Calculated properties

When tetragonal zircon BiVO4 [I41/amd] (+2.25% uniaxial strain along [001]) is calculated with LDA, the calculated smallest direct gap is 2.283 eV.
When PdPt2PTe [P21/m] is calculated with r2SCAN, the density is 11.82 g/cm3, the avg. NN distance r_NN is 2.356 Å, the cell length a is 6.126 Å, the unit cell dimension b is 3.858 Å, the unit-cell edge length c is 7.787 Å and the interaxial angle β in the conventional cell is 90.92 °.
When Ca2MnSbO6 [C2/m] (+1.2% shear strain between [001] and [010]) is calculated with r²SCAN+rVV10 (remark: not the ground state), the average electron effective mass is 1.12 mₑ.
We ran PBEsol+D3(BJ) on Pb3STe2 [P3m1] (remark: doubtful: it includes the strain energy of another functional's geometry) and found that its heat of formation is -0.2 eV per atom.